Computed values

SmAuGe (space group P63mc)
functional: DFT-r2SCAN
average Bader charge of Sm: 1.66 e
average Bader charge of Au: -1.14 e
average Bader charge of Ge: -0.52 e

YZnSi (space group P63/mmc)
functional: DFT-r2SCAN
average Bader charge of Y: 1.68 e
average Bader charge of Zn: -0.54 e
average Bader charge of Si: -1.14 e

Mg8Ag6Al (space group R-3)
functional: DFT-r2SCAN
average Bader charge of Mg: 1.46 e
average Bader charge of Ag: -2.11 e
average Bader charge of Al: 0.96 e

LaIrSiP (space group P4/nmm)
functional: DFT-r2SCAN
average Bader charge of La: 1.70 e
average Bader charge of Ir: -1.52 e
average Bader charge of Si: 1.50 e
average Bader charge of P: -1.68 e